Computed values

## antipolar orthorhombic (Pbca) Hf0.5Zr0.5O2 with S on 6.25% of the anion sites, stress-free, one quasi-random Hf16Zr16O60S4 cell
r2SCAN+rVV10 results
effective coordination number (ECN) of Hf: 6.6
average first-shell bond length of Hf: 2.151 Å
effective coordination number (ECN) of Zr: 6.6
average first-shell bond length of Zr: 2.162 Å
effective coordination number (ECN) of O: 3.4
average first-shell bond length of O: 2.149 Å